rev-vdW-DF2 gives Al2GaP3 [Cc, monoclinic] (+1.5% equibiaxial strain in (001)) a calculated bandgap of 1.54 eV.

DFT-PBEsol gives Ni3Al4 [C2/m, monoclinic] a volume of 14.0 Å^3/atom.

DFT (LDA) predicts that GeBiSb3Se7 [P3m1, trigonal] has a volume of 24.9 Å^3/atom.

PBE+U gives Ag2MnV3O8 [P31c, trigonal] a volume of 13.2 Å^3/atom.